We ran r²SCAN on ordered MgGa3.75Al0.25 (P4/mmm, no. 123) and found that its reflectance at a wavelength of 450 nm is 89 %, its reflectance at a wavelength of 550 nm is 89 %, its reflectance at a wavelength of 633 nm is 90 % and its reflectance at a wavelength of 650 nm is 90 %.

We ran r2SCAN+rVV10 on MnN2Cl2 (C2/m, no. 12) and found that its hole effective mass along the b axis is 1.3 mₑ.